Simulation summary

- bare Al(111) surface, ordered monolayer of the amine C10H6F17N (R-NH2 → RNH2*, R = 1H,1H,2H,2H-perfluorodecyl): BEEF-vdW on rev-vdW-DF2 geometries (remark: this kind of calculation missed its lab check) packing density with the lowest energy per molecule among 2.42, 2.9 and 3.63 3.63 molecules/nm²
- initially bare Y2O3(111) slab in the bixbyite structure with 0.5 O/nm² removed and 2 Br added in place of each, reaction O(surface) + Br2(g) → 2 Br(surface) + 1/2 O2(g), 1.94 nm² supercell: HSE06//r2SCAN+rVV10 (remark: not checked against measurements) average ΔE of reaction over the coverage range from zero to the present coverage -2.20 eV